GGA-PBE predicts that RuCo₄Cu (space group C2/m) (uniaxially strained by -2.4% along [100]) has an average DOS within approximately ±0.2 eV of the Fermi level of 1.279 states/eV per atom, an electron spin polarization in an energy window around EF of -33.02 %, a maximum site-projected spin moment of 1.513 Bohr magnetons, a strain energy per atom of 6.686 meV per atom and an axial stress under uniaxial loading (tensile positive) of -8.016 GPa.

GGA-PBE predicts that alpha-Ti (space group P6₃/mmc) has an average DOS within approximately ±0.2 eV of the Fermi level of 1.097 states/eV per atom and a mean magnitude of the group velocity on the Fermi surface of 2.726 10⁵ m/s.

GGA-PBE predicts that LiNiGa (space group P-62m) has an average DOS within approximately ±0.2 eV of the Fermi level of 0.395 states/eV per atom.

LDA gives MoSbF (space group P6̄m2) an average DOS within approximately ±0.2 eV of the Fermi level of 0.817 states/eV per atom, an electron spin polarization in an energy window around EF of 46.52 % and a maximum site-projected spin moment of 1.276 Bohr magnetons.